DFT results

film of trigonal Ta2C(0001) on cubic Cs2GeF6(111); r²SCAN+rVV10 (remark: this method failed a lab check: work of separation); work of interfacial separation 1.30 J/m2
film of TiSi2(111) (Fddd) on monoclinic Bi2Se3O10(110); r²SCAN+rVV10 (remark: this method failed a lab check: work of separation); work of interfacial separation 1.15 J/m2
P21 Te2O5(001) on Pmn21 Te2SO7(110); r²SCAN+rVV10 with HSE06 band edges; valence band offset of Te2O5 with respect to Te2SO7 -0.466 eV; conduction band offset of Te2O5 with respect to Te2SO7 -1.96 eV
Zn0.875Mg0.125O/Zn0.625Mg0.375O, pseudomorphic on Zn0.625Mg0.375O(0001); HSE06 + SOC; conduction band offset of Zn0.625Mg0.375O with respect to Zn0.875Mg0.125O 0.364 eV; calculated Eg(Mg0.125Zn0.875O) 2.74 eV; calculated Eg(Mg0.375Zn0.625O) 3.34 eV
film of hexagonal Ti(0001) on rhombohedral YOF(0001); r²SCAN+rVV10; minimum atom–atom distance between film and substrate 2.10 Å; interface dipole Δ 2.20 eV
film of orthorhombic Y3Ge5(010) on fcc Cu(110), fit 2; r²SCAN+rVV10; work of interfacial separation 2.17 J/m2; minimum atom–atom distance between film and substrate 2.34 Å; interfacial contact potential -0.988 eV
film of orthorhombic LaYO3(110) on trigonal MgBr2(0001); r²SCAN+rVV10; work of interfacial separation 0.218 J/m2; minimum atom–atom distance between film and substrate 3.27 Å; interface dipole Δ -0.0181 eV
R-3c Ga2O3(01-12) on Fm-3m LiBr(110); r²SCAN+rVV10; work of interfacial separation 0.737 J/m2; minimum atom–atom distance between film and substrate 1.85 Å; interface dipole Δ -0.0185 eV